NiPtFe6 (space group Fm-3m) / PBEsol / V/N: 11.8 Å³/atom
InAl4As4Sb (space group I-4m2) / SCAN / V/N: 25.1 Å³/atom